First-principles data

1. Ag3Sb (space group Pmmn), Si substituting for Sb, under +2% of biaxial strain in the (010) plane, 25% Si: GGA-PBE electronic density of states near the Fermi level (within about 0.4 eV) 0.261 states/eV per atom
2. TaCoSb (space group F-43m), neutral Ta interstitial, 24-atom cell: r2SCAN meta-GGA (remark: doubtful) electronic density of states near the Fermi level (within about 0.4 eV) 0.516 states/eV per atom